Computed values

formula; space group; case; method; remark; substitution energy [eV]
CV2; P-3m1, no. 164; Mg substitutional on vanadium, 1 in 18; DFT-HSE06; doubtful: it includes the strain energy of another functional's geometry; 2.60
InGaAl2O6; R-3, no. 148; Sn substitutional on In, 1 in 4; DFT-HSE06; -; 2.37